First-principles data

At the HISS level, a (110)-oriented film of Ni4Zn (t_film ≈ 12 Å, surface ∥ parent {210}_cubic, outermost Ni → Co) (remark: doubtful) shows an E_vac − EF of 3.9 eV.
According to sX-LDA, the (100) surface of Zn5S3Se2 (Imm2) (7.7 Å film) has an EA of 3.6 eV.
At the PBEsol level, Zr2VCo3(10-10) surface (P63/mmc, No. 194) (film thickness 4.3 Å) shows a magnetization M of 0.2 Bohr magnetons per atom.
At the PET-OMat-S+D3(BJ) (machine-learned potential) level, AsS2 (P21, No. 4) shows an E_f of -0.2 eV atom⁻¹.
At the PBEsol level, YCuSb2(100) surface (P4/nmm, No. 129) (film thickness 4.3 Å) shows a density of states N(E) averaged over approximately EF ± 0.2 eV of 0.377 states/eV per atom.
According to r²SCAN, a Sn_{Ir} center in Ca2FeIrO6 (C2/m, No. 12) (on 1 of 4 sublattice sites) (remark: not the ground state; doubtful) has a unit cell dimension a of 9.427 Å, a b of 5.473 Å, a lattice parameter c of 5.498 Å, an average bond length at the dopant site (6 nearest neighbors) of 2.040 Å and a relative change in mean atomic volume of 1.353 %.
According to SCAN, the (11-20) surface of NaAcPo2 (R-3m) (9.6 Å film) (remark: doubtful: it includes the strain energy of another functional's geometry) has a surface energy γ of 0.5 J/m^2.
According to r2SCAN+D3(BJ)-ATM, MgBe2N2 (P-3m1, No. 164) has an E_f of -1.3 eV atom⁻¹.